DFT results

tetragonal CuIrZr4 [#97]
functional: DFT (r2SCAN)
single-crystal elastic constant C11: 182 GPa
single-crystal elastic constant C12: 143 GPa
single-crystal elastic constant C13: 94.1 GPa
single-crystal elastic constant C33: 176 GPa
single-crystal elastic constant C44: 31.3 GPa
single-crystal elastic constant C66: 18.4 GPa

monoclinic KNaPaTe3 [#11]
functional: r2SCAN+rVV10
total magnetic moment per atom: 0.00 μB/atom